Computed values

Q: What does rev-vdW-DF2 give for diffusion of subsurface B toward the Cu(100) surface (1.7 B atoms/nm², from its most stable site 2.15 to 4.3 Å deep to that up to 2.15 Å deep) (remark: not checked against measurements; a whole plane shifted sideways, so it may depend on the slab's size)?
A: The overall barrier (without zero-point energy) is 0.61 eV, the zero-point correction to the barrier is -0.04 eV and the rate prefactor (300 °C) is 9.4e+12 s⁻¹.

Task: estimate the rev-vdW-DF2//r2SCAN+rVV10 result for the reaction O-H* + (O)2SiH(NMe2)* → (O)3SiH* + HNMe2 (later ligand exchange; following O-H* + SiH(NMe2)3 → O-SiH(NMe2)2* + HNMe2 and then O-H* + O-SiH(NMe2)2* → (O)2SiH(NMe2)* + HNMe2; the grafted Si is bonded to two O of the surface) on amorphous SiO$_{2}$ with an areal OH density of 4.1 groups/nm² (1.45 nm² cell) (remark: r2SCAN+rVV10 missed its lab check on barriers; may be largely strain; one patch of a glass that a learned potential made; the path ends above the lowest product, and the step's own rise may be far lower).
Answer: overall barrier (largest rise from any state to a later one, desorption included) 1.66 eV

Task: estimate the r2SCAN+rVV10 result for the ligand transfer F* + AlF(CH3)2 → CH3* + AlF2(CH3), which hands CH3 to a top Zn atom (originally bonded to 4 F and 1 O) on fluorinated wurtzite ZnO (10$\bar{1}$0) surface with an F coverage of 11.9 nm⁻² (1.34 nm² cell) (remark: this method missed its lab check on barriers; a higher saddle may lie on the way; a more strongly bound state lies off this path; the surface is metastable, as it has a lower form).
Answer: overall barrier (largest rise from any state to a later one, desorption included) 1.91 eV

Q: What does RPBE on rescaled rev-vdW-DF2 geometries give for diffusion of subsurface H toward the Mo(100) surface (1.3 H atoms/nm², from its most stable site up to 2.15 Å deep to that on the surface) (remark: the same calculation in rev-vdW-DF2 missed its lab check)?
A: The overall barrier (without zero-point energy) is 0.13 eV.

Task: estimate the rev-vdW-DF2 result for inward diffusion of N at the Al-terminated gamma-TiAl(110) surface (indices of the four-atom cell, 1.5 N atoms/nm², from its most stable site up to 2.15 Å deep to that 2.15 to 5 Å deep) (remark: not checked against measurements).
Answer: overall barrier (without zero-point energy) 2.44 eV, zero-point correction to the barrier -0.03 eV and rate prefactor (300 °C) 8.5e+12 s⁻¹

Q: What does HSE06-D3(BJ)//r2SCAN+rVV10 give for the etch step (*Ge)GeF3 + F(g) → *Ge• + GeF4(g) (F• breaking the last Ge-Ge back bond; once the site has reacted with 2 F2) on 2×1-reconstructed Si$_{0.5}$Ge$_{0.5}$(100) surface, one F per dimer atom (1.22 nm² cell) (remark: this method missed its lab check on barriers; no saddle was found; one random arrangement of the alloy; other bonds change too; semilocal DFT tends to lower or remove radicals' barriers)?
A: The overall barrier (largest rise from any state to a later one, desorption included) is 0.51 eV.

Task: estimate the rev-vdW-DF2//r2SCAN+rVV10 result for the reaction OH* + HCOOH → O2CH* + H2O (surface group's replacement) on hydroxylated hexagonal La2O3(0001), with 10.0 OH per nm² (1.20 nm² cell) (remark: not checked against measurements; no saddle was found; the product isn't quite the equation's).
Answer: overall barrier (largest rise from any state to a later one, desorption included) 0.36 eV

Q: What does r2SCAN+rVV10 on rescaled rev-vdW-DF2 geometries give for inward diffusion of H at the Si/Ti-terminated Ti5Si3(0001) surface (2.1 H atoms/nm², from its most stable site on the surface to that up to 2.15 Å deep) (remark: not checked against measurements; the slab may have a lower magnetic state)?
A: The overall barrier (without zero-point energy) is 0.88 eV.

Task: estimate the BEEF-vdW on rescaled rev-vdW-DF2 geometries result for inward diffusive transport of F at the mixed Si–Ti termination of TiSi(210) (axes b < c < a, the most weakly bound atom of an adsorbed layer of 5.1 F atoms/nm² (5 per cell), with the others left on the surface, from its most stable site up to 2.15 Å deep to that 2.15 to 4.3 Å deep) (remark: not checked against measurements).
Answer: overall barrier (without zero-point energy) 1.52 eV

Q: What does HSE06-D3(BJ)//r2SCAN+rVV10 give for the reaction O-H* + O-Hf(OH)3* → (O)2Hf(OH)2* + H2O (condensation; following O-H* + HfCl4 → O-HfCl3* + HCl and then O-HfCl3* + H2O → O-HfCl2(OH)* + HCl and then O-HfCl2(OH)* + H2O → O-HfCl(OH)2* + HCl and then O-HfCl(OH)2* + H2O → O-Hf(OH)3* + HCl; the grafted Hf is bonded to one O and two OH of the surface) on hydroxylated α-Al2O3(0001), with 15.3 bridging OH per nm² (1.37 nm² cell) (remark: not checked against measurements; the path ends above the lowest product, and the step's own rise may be far lower)?
A: The overall barrier (largest rise from any state to a later one, desorption included) is 1.62 eV.

Q: What does RPBE//r2SCAN+rVV10 give for the ligand transfer F* + TiCl4 → Cl* + TiFCl3, which hands Cl to a top Hf atom (originally bonded to 6 F; already with 1 Cl in place of as many F) on HfF4(100) (1.52 nm² cell) (remark: r2SCAN+rVV10 missed its lab check on barriers; a lower path may exist; a more strongly bound state lies off this path; the barrier may be largely the molecule's release from another site)?
A: The overall barrier (largest rise from any state to a later one, desorption included) is 1.95 eV.

Q: What does r2SCAN+rVV10 on rescaled rev-vdW-DF2 geometries give for diffusion of subsurface O toward the Ru(10$\bar{1}$1) surface (the most weakly bound atom of an adsorbed layer of 4.5 O atoms/nm² (3 per cell), with the others left on the surface, from its most stable site up to 2.15 Å deep to that on the surface) (remark: not checked against measurements)?
A: The overall barrier (without zero-point energy) is 0.39 eV.

Q: What does RPBE on rescaled rev-vdW-DF2 geometries give for subsurface O migration toward the Si-terminated (112) surface of tetragonal-phase MoSi$_{2}$ (the most weakly bound atom of an adsorbed layer of 9.7 O atoms/nm² (8 per cell), with the others left on the surface, from its most stable site up to 2.15 Å deep to that on the surface) (remark: not checked against measurements; the layer reconstructs the surface, and other reconstructions may be lower; a whole plane shifted sideways, so it may depend on the slab's size; metastable, as a structure with a displaced host atom lies over 1 eV lower)?
A: The overall barrier (without zero-point energy) is 0.30 eV.

Q: What does rev-vdW-DF2//r2SCAN+rVV10 give for the reaction N-H* + Hf(NMe2)4 → N-Hf(NMe2)3* + HNMe2 (first ligand exchange) on amorphous Si3N4 with 4.3 NH2 and 4.3 NH per nm² (1.16 nm² cell) (remark: r2SCAN+rVV10 missed its lab check on barriers; its edge-sharing tetrahedra may be unusually reactive; one patch of a glass that a learned potential made; the path ends above the lowest product, and the step's own rise may be far lower)?
A: The overall barrier (largest rise from any state to a later one, desorption included) is 0.54 eV.

Task: estimate the HSE06-D3(BJ)//r2SCAN+rVV10 result for the ligand transfer F* + HBr → Br* + HF, which hands Br to a top In atom (originally bonded to 3 O and 3 F) on fluorinated bixbyite In$_{2}$O$_{3}$(111) with 3.4 F/nm² (1.78 nm² cell) (remark: r2SCAN+rVV10 missed its lab check on barriers; a barrierless path may exist; a more strongly bound state lies off this path; the reagent may bind far more strongly at the surface's O).
Answer: overall barrier (largest rise from any state to a later one, desorption included) 0.53 eV